| Crystal | Symmetry | measured | Functional | ρ_calc [g/cm³] | ⟨dNN⟩ [Å] | Unit-cell parameter a [Å] | Unit-cell parameter c [Å] | Mean distance between the selenium site and the 9 closest atoms [Å] |
|---|---|---|---|---|---|---|---|---|
| GeSeTh | I4/mmm | GeSeTh (phase not stated): density 8.75 g/cm³ (tetragonal, experimental density) | DFT (PBEsol) | 9.101 | 2.940 | 4.018 | 17.35 | 3.258 |